| Formula | Space group | Case | Theory | Result | experiment |
|---|---|---|---|---|---|
| Sc2BN3 | P4/mmm | - | r²SCAN | density of states within about 0.4 eV of the Fermi energy 0.168 states/eV per atom | - |
| tetragonal ordered In0.6Al0.4As | I-4m2, tetragonal | - | AM05 | theoretical direct band gap 0.400 eV | - |
| cubic GaLi3PbTe4 | P-43m, cubic | - | PET-OMAD-S (machine-learned potential) | lowest Γ-point phonon frequency excluding acoustic modes (imaginary reported as negative) 22.60 1/cm | - |
| monoclinic ordered WSe0.25S1.75 | Cm, monoclinic | ε_biax = -2.4% in the (100) plane | GGA-PBE | orientationally averaged effective hole mass (harmonic average) 0.759 m₀ | - |
| GaB2N2P | P3m1 | at 8 GPa | GGA-PBEsol | volumetric strain -3.517 % | - |
| HfZrNi6 | P-6m2 | -0.5% biaxial strain in the (10-10) plane | GGA-PBEsol | density of states within about 0.2 eV of the Fermi energy 0.253 states/eV per atom; strain energy 0.739 meV per atom; mean in-plane stress σ_∥ (positive = tensile) -1.785 GPa | - |
| Ti2CdC2 | P4mm | at 10 GPa | PET-MAD-S 1.6 (machine-learned potential) | cell volume per atom 15 A^3/atom | - |
| rhombohedral InS (indium monosulfide) | R3m, rhombohedral | same cell size and shape as InSe | PBE+rVV10L | theoretical band gap 0.4 eV | unstrained InS (orthorhombic, Pnnm): band gap 1.9 eV |
| B2 rhodium aluminide | Pm-3m, cubic | - | GGA-PBEsol | density of states within about 0.2 eV of the Fermi energy 0.277 states/eV per atom; mean magnitude of the group velocity on the Fermi surface 5.614 10⁵ m/s; Voigt–Reuss–Hill shear modulus 100.1 GPa; Young's modulus (Voigt–Reuss–Hill average) 259.6 GPa; elastic constant C11 314.5 GPa; elastic constant C12 162.4 GPa | - |
| GaScAl2O6 | R3 | +1.6% biaxial strain in the (11-20) plane | GGA-PBE | strain energy 5.028 meV per atom; mean in-plane stress σ_∥ (positive = tensile) 5.265 GPa | - |
| 1T-tin diselenide | P-3m1, trigonal | +2% biaxial strain parallel to (0001), zero out-of-plane strain | r2SCAN+rVV10 | strain energy 8.582 meV per atom; mean in-plane stress σ_∥ (positive = tensile) 2.560 GPa | - |
| orthorhombic MgSe3Zn2 | Imm2, orthorhombic | - | SevenNet-l3i5 (machine-learned potential) | K_0 51 GPa | - |
| tetragonal ordered Ni3Ge0.5Si0.5 | P4/mmm, tetragonal | uniaxial [001] strain of +1% | GGA-PBE | cell volume per atom 11 A^3/atom | - |
| rhombohedral CNTi2 | R-3m, rhombohedral | uniaxial [0001] strain of -1.6% | PET-MAD-S 1.6 (machine-learned potential) | cell volume per atom 10 A^3/atom | - |
| In3Ga2Al3N8 | P3m1 | +2.4% uniaxial strain along [11-20], other dimensions held | GGA-PBEsol | theoretical band gap 0.5 eV | - |
| orthorhombic O4TiV | Cmmm, orthorhombic | +1.6% biaxial strain parallel to (100), zero out-of-plane strain | GGA-PBEsol | mean nearest-neighbour distance 1.936 Å; d_min(O–first shell) 1.933 Å; longest O bond length in the first coordination shell 2.036 Å | - |